Compound & System & Functional & Remark & Result \\
\hline
a-In-Zn-O (cation ratio In:Zn = 1:2) & defect-free & HSE06 on r2SCAN geometries & such values missed their lab check; a learned potential made the glass & mean size of the quadrupole coupling C_Q of ¹⁷O (mean over 7 quenched samples) 2.66 MHz; mean size of the quadrupole coupling C_Q of ¹⁷O (lowest of 7 quenched samples) 2.31 MHz; mean size of the quadrupole coupling C_Q of ¹⁷O (highest of 7 quenched samples) 2.86 MHz; scatter (1σ) of the mean size of the quadrupole coupling C_Q of ¹⁷O (over 7 quenched samples) 0.18 MHz; mean size of the quadrupole coupling C_Q of ⁶⁷Zn (mean over 7 quenched samples) 20.9 MHz; mean size of the quadrupole coupling C_Q of ⁶⁷Zn (lowest of 7 quenched samples) 19.8 MHz \\
In-Ga-Zn oxide (amorphous, 3:2:1 metal atomic ratio) & 102 O atoms, defect-free, quenched sample 3 & DFT (r2SCAN) & such values missed their lab check; a learned potential made the glass & mean size of the quadrupole coupling C_Q of ¹⁷O (over all) 3.64 MHz; mean size of the quadrupole coupling C_Q of ¹⁷O (over the 49 bonded to 3 metals) 4.68 MHz; mean size of the quadrupole coupling C_Q of ¹⁷O (over the 52 bonded to 4 metals) 2.69 MHz \\
a-In-Zn-O (cation ratio In:Zn = 5:1) & defect-free & LAK on r2SCAN geometries & such values missed their lab check; a learned potential made the glass & mean size of the quadrupole coupling C_Q of ¹⁷O (mean over 7 quenched samples) 2.74 MHz; mean size of the quadrupole coupling C_Q of ¹⁷O (lowest of 7 quenched samples) 2.65 MHz; mean size of the quadrupole coupling C_Q of ¹⁷O (highest of 7 quenched samples) 2.82 MHz; scatter (1σ) of the mean size of the quadrupole coupling C_Q of ¹⁷O (over 7 quenched samples) 0.07 MHz; mean size of the quadrupole coupling C_Q of ⁶⁷Zn (mean over 7 quenched samples) 21.0 MHz; mean size of the quadrupole coupling C_Q of ⁶⁷Zn (lowest of 7 quenched samples) 18.5 MHz \\